We ran r2SCAN+rVV10 on one Pt atom adsorbed on O-covered TiN(111) (1 ML O at the positions of the next N plane) (remark: the adatom is metastable, as it's lower once it enters or rearranges the surface; an idealized termination) and found that its nearest-neighbour distance to O at the preferred adsorption site is 1.97 angstrom, its Δz from the clean surface's topmost atom, at the most stable binding site is 0.93 angstrom, its Bader partial charge at the energetically preferred site is 0.19 e and its adatom local spin magnetic moment, magnitude, by Hirshfeld analysis at the energetically most favourable site is 0.00 μ_B. We ran r2SCAN+rVV10 on a Co monomer on bare MgO(100) and found that its distance to the closest O atom at the transition state for the easiest surface hop is 2.33 angstrom, its height h at the TS of the most favorable hop, above the top atom of the clean surface is 1.90 angstrom, its q$_{Bader}$ at the saddle point of the easiest hop is -0.09 e and its magnitude of the adatom's Hirshfeld spin moment at the transition state of the lowest-barrier hop is 2.79 μ_B. When Ru_1/α-Al$_{2}$O$_{3}$(0001) (adatom on the bare support) is calculated with r2SCAN+rVV10 (remark: functionals disagree on its spin), the nearest-neighbour distance to O at the preferred adsorption site is 2.20 angstrom, the Δz from the clean surface's topmost atom, at the most stable binding site is 1.66 angstrom, the Bader partial charge at the energetically preferred site is 0.02 e and the adatom local spin magnetic moment, magnitude, by Hirshfeld analysis at the energetically most favourable site is 3.57 μ_B.